r²SCAN on r²SCAN+rVV10 geometries run on bare GaP(110), surface Ga atom (bonded to 3 P; 0.6 Å below the surface's top heavy atom; one of 6 alike) finished: Bader charge of Ga (ground state) = 0.80 e, Bader charge of Ga (with the core hole, counting its charge) = 0.76 e
r2SCAN meta-GGA run on monoclinic gallium sesquioxide, C_{O}, q = +4, 3-fold coordinated O site, host O–Ga bond lengths 1.84–1.94 Å finished: Bader charge of Ga (one atom 1.3 Å from the defect's centre) = 1.14 e, Bader charge of O (mean over 2 atoms 1.6 Å from the defect's centre) = -1.28 e, Bader charge of Ga (one atom 1.9 Å from the defect's centre) = 1.53 e, Bader charge of O (one atom 2.5 Å from the defect's centre) = -1.28 e, Bader charge of O (one atom 2.8 Å from the defect's centre) = -1.27 e, Bader charge of O (mean over 2 atoms 3.1 Å from the defect's centre) = -1.30 e
r2SCAN meta-GGA run on RuAl (Pm-3m), Ga on Al's site at the top of the slip by [001] on (110) (remark: this method probably overstates the magnetism) finished: Bader charge of Ga (on the site nearest the fault plane) = 0.35 e, distance from Ga to its nearest atom (on the site nearest the fault plane) = 2.438 Å, Bader charge of Ga (far from the fault) = 0.45 e, distance from Ga to its nearest atom (far from the fault) = 2.575 Å
r2SCAN meta-GGA run on hexagonal gallium mononitride, v_{N}, net charge +1 e (remark: the vacancy's electrons may be shared out unevenly) finished: Bader charge of Ga (mean over 3 atoms 1.9 Å from the defect's centre) = 1.25 e, Bader charge of Ga (one atom 2.0 Å from the defect's centre) = 1.31 e, Bader charge of N (mean over 12 atoms 3.2 Å from the defect's centre) = -1.60 e
r²SCAN (VASP) run on aluminium (Fm-3m, #225), Ga on Al's site at the coherent twin boundary on (111) finished: Bader charge of Ga (on the site nearest the fault plane) = -0.8 e, shortest Ga-Al distance (on the site nearest the fault plane) = 2.828 Å, displacement of Ga off its site (on the site nearest the fault plane) = 0.00 Å, Bader charge of Ga (far from the fault) = -0.8 e, shortest Ga-Al distance (far from the fault) = 2.831 Å, displacement of Ga off its site (far from the fault) = 0.00 Å
r²SCAN on r²SCAN+rVV10 geometries run on Mo(110), with half a layer of O in threefold hollows (2×1), Ga atom (in C4H10Ga; bonded to 2 C, and to 2 O of the surface) of reacted GaEt3 (split into C4H10Ga (on O) and C2H5 (on Mo)), coverage 0.89 per nm² (remark: other products may be lower) finished: Bader charge of Ga (ground state) = 1.41 e, Bader charge of Ga (with the core hole, counting its charge) = 1.68 e, adsorbate's gain of Bader electrons with the core hole (which overstates the charge transfer) = 0.48
r2SCAN meta-GGA run on indium gallium zinc oxide (P2/m, #10), (F_{i}–F_{O}) defect complex, Ga and Zn ordered in rows, charge 0, on the O site with 2 Ga at 1.89 to 1.90 Å and 2 Zn at 1.99 to 2.34 Å, atom: Ga with 4 O at 1.89 to 2.11 Å and 2 F at 1.90 to 1.98 Å, 1.9 Å from the defect finished: Bader charge of Ga (ground state) = 2.02 e, change in the Bader charge of Ga (from the perfect crystal) = 0.09 e
r2SCAN meta-GGA run on scandium trialuminide (Pm-3m, #221), Ga_{Sc} finished: Bader charge of Ga = -0.54 e, magnetic moment of Ga = 0.0 μB, relaxation volume = 1.2 Å³, shortest Ga-Al distance = 2.84 Å
r²SCAN+rVV10 run on one Ga atom on free-standing monolayer 1T-HfS2 with one S vacancy in the upper face, where it lands from above finished: Bader charge of Ga = 0.25 e, shortest Ga-S distance = 2.69 Å, shortest Ga-Hf distance = 3.36 Å
r2SCAN meta-GGA run on zinc-blende gallium monoarsenide, (H_{i}–N_{As}) defect complex, net charge +1 e finished: Bader charge of Ga (mean over 3 atoms 2.2 Å from the defect's centre) = 0.87 e, Bader charge of Ga (one atom 3.0 Å from the defect's centre) = 0.59 e, Bader charge of As (mean over 4 atoms 3.9 Å from the defect's centre) = -0.67 e, Bader charge of As (mean over 3 atoms 4.0 Å from the defect's centre) = -0.66 e, Bader charge of As (mean over 3 atoms 4.1 Å from the defect's centre) = -0.67 e, Bader charge of Ga (one atom 4.7 Å from the defect's centre) = 0.67 e
r2SCAN meta-GGA run on interstitial Ga atom in fluorinated silicate glass (SiOF) containing 7% F, charge state +3, averaged over the lowest-energy site in each cell (remark: the glass is a bond-switching model) finished: Bader charge of Ga = 2.04 e, net spin moment = 0 μB
r2SCAN meta-GGA run on wolfram (Im-3m, #229), Ga on W's site at the coherent twin boundary on (112) finished: Bader charge of Ga (on the site nearest the fault plane) = -0.04 e, distance from Ga to its nearest atom (on the site nearest the fault plane) = 2.768 Å, Bader charge of Ga (far from the fault) = -0.04 e, distance from Ga to its nearest atom (far from the fault) = 2.771 Å, relaxation volume (far from the fault) = -1.3 Å³
r²SCAN (VASP) run on germanium (Fd-3m, #227), Ga on Ge's site at the coherent twin boundary on (111), net charge -1 e finished: Bader charge of Ga (on the site nearest the fault plane) = 0.3 e, shortest Ga-Ge distance (on the site nearest the fault plane) = 2.431 Å, displacement of Ga off its site (on the site nearest the fault plane) = 0.00 Å, Bader charge of Ga (far from the fault) = 0.3 e, shortest Ga-Ge distance (far from the fault) = 2.429 Å, displacement of Ga off its site (far from the fault) = 0.00 Å
r²SCAN+rVV10 run on single-atom Ga on a suspended graphene sheet with a 4O-substituted divacancy rim, at its final position after adsorption finished: Bader charge of Ga = 0.83 e, shortest Ga-O distance = 2.39 Å
r²SCAN+rVV10 run on one Ga atom on free-standing monolayer 1H-WSe2 with two Se vacancies, one in each face and as close as they can be, where it lands finished: Bader charge of Ga = 0.35 e, Hirshfeld moment of Ga = 0.05 μB, net spin moment = 1 μB, shortest Ga-W distance = 3.05 Å